{"formula": "Ta2O5", "sg": "Pmmn", "case": "Rh substituting for Ta, 25% Rh", "xc": "HSE06", "calculated electronic gap between occupied and empty levels [eV]": 0.000}
{"formula": "Sb2STe2", "sg": "No. 8", "case": "Br incorporated on the S sublattice (3-fold site), 1 in 6", "xc": "HSE06+D3(BJ)", "calculated electronic gap between occupied and empty levels [eV]": 0.000}
{"formula": "Zn3Mg3S4Se2", "sg": "No. 156", "case": "P incorporated on the S sublattice (site 3 of 4), 6.25% P", "xc": "HSE12", "calculated electronic gap between occupied and empty levels [eV]": 0.000}
{"formula": "Sn2Ge5Si9", "sg": "No. 1", "case": "neutral Si vacancy defect (site 4 of 9), 32-atom cell", "xc": "r2SCAN", "calculated electronic gap between occupied and empty levels [eV]": 0.000}
{"formula": "scheelite-type calcium molybdate", "case": "Cu incorporated on the Ca sublattice, 1 in 4", "xc": "CAM-B3LYP", "calculated electronic gap between occupied and empty levels [eV]": 6.484, "total magnetization of the cell [Bohr magnetons]": 1, "maximum local spin moment [Bohr magnetons]": 0.789}
{"formula": "Fe2ZrBa3O9", "sg": "No. 164", "case": "K incorporated on the Ba sublattice (site 2 of 2), 1 in 9", "xc": "PBEsol", "remark": "doubtful: the cells may differ in a second way, such as a distortion that only some of them made, so their differences needn't come from the stated change", "calculated electronic gap between occupied and empty levels [eV]": 0.000}
{"formula": "GaIn2As3", "sg": "No. 119", "xc": "PBEsol", "calculated electronic gap between occupied and empty levels [eV]": 0.000}
{"formula": "lutetium oxysulfide (Lu2O2S)", "sg": "No. 164", "case": "F incorporated on the O sublattice, 1 in 12", "xc": "HSE06", "calculated electronic gap between occupied and empty levels [eV]": 0.000}
{"formula": "ferroelectric lithium tantalate", "case": "Cd incorporated on the Ta sublattice, 1 in 8", "xc": "r2SCAN", "calculated electronic gap between occupied and empty levels [eV]": 0.000}
{"formula": "In8Te4Se3S", "sg": "P3m1", "xc": "PBEsol", "calculated electronic gap between occupied and empty levels [eV]": 0.027}
{"formula": "AlPd11Sn4", "sg": "Ama2", "case": "far pair", "xc": "PBEsol", "calculated electronic gap between occupied and empty levels [eV]": 0.000}
{"formula": "Sn6Rh6SbS5", "sg": "No. 1", "case": "far pair", "xc": "HSE06", "calculated electronic gap between occupied and empty levels [eV]": 0.000}
{"formula": "SiGe", "sg": "No. 1", "case": "neutral Si vacancy defect (site 1 of 7), 28-atom cell", "xc": "r2SCAN", "remark": "doubtful: a label or description may not fit the structure that was computed", "calculated electronic gap between occupied and empty levels [eV]": 0.000}
{"formula": "Sn3GeS3Se5", "sg": "No. 156", "case": "In incorporated on the Sn sublattice (site 2 of 3), 1 in 12", "xc": "LDA", "calculated electronic gap between occupied and empty levels [eV]": 0.000}
{"formula": "Al6Ga2B8CN15", "sg": "No. 1", "xc": "HISS", "remark": "doubtful", "calculated electronic gap between occupied and empty levels [eV]": 2.095}
{"formula": "CuAu-ordered copper indium sulfide", "sg": "No. 115", "case": "Re incorporated on the In sublattice, 1 in 8", "xc": "B3LYP", "calculated electronic gap between occupied and empty levels [eV]": 1.059}
{"formula": "Sr2BaS3", "sg": "No. 164", "case": "neutral Sr vacancy defect, 24-atom cell", "xc": "DD-r²SCANH", "calculated electronic gap between occupied and empty levels [eV]": 0.000, "total magnetization of the cell [Bohr magnetons]": 2, "maximum local spin moment [Bohr magnetons]": 0.206}
{"formula": "barium molybdate (BaMoO4)", "sg": "No. 141", "case": "P incorporated on the O sublattice, 1 in 32", "xc": "vdW-DF-cx", "calculated electronic gap between occupied and empty levels [eV]": 0.352}
{"formula": "Al2CdTe4", "sg": "No. 111", "case": "Ge incorporated on the Al sublattice, 1 in 8", "xc": "HSE06", "calculated electronic gap between occupied and empty levels [eV]": 0.294, "maximum local spin moment [Bohr magnetons]": 0.108}
{"formula": "FeSi-type ruthenium monosilicide", "sg": "No. 198", "case": "Pd incorporated on the Si sublattice, 1 in 16", "xc": "vdW-DF-C09", "calculated electronic gap between occupied and empty levels [eV]": 0.000}
{"formula": "kesterite-type ZnCu2GeTe4", "case": "B incorporated on the Zn sublattice, 1 in 5", "xc": "MS0", "calculated electronic gap between occupied and empty levels [eV]": 0.000}
{"formula": "VAgF6", "sg": "No. 148", "case": "neutral F vacancy defect, 32-atom cell", "xc": "HSE06", "calculated electronic gap between occupied and empty levels [eV]": 1.704, "total magnetization of the cell [Bohr magnetons]": 1, "maximum local spin moment [Bohr magnetons]": 0.808}
{"formula": "WMo3Se4Te4", "sg": "Pmm2", "case": "neutral W-on-Se antisite (next to 2 Mo and 1 W), 24-atom cell", "xc": "HSE06", "calculated electronic gap between occupied and empty levels [eV]": 0.000}
{"formula": "VKCl6", "sg": "No. 216", "case": "Mo incorporated on the vanadium sublattice, 1 in 4", "xc": "r2SCAN", "remark": "doubtful: the run may have ended in a false, metastable or unconverged electronic or spin state", "calculated electronic gap between occupied and empty levels [eV]": 0.000}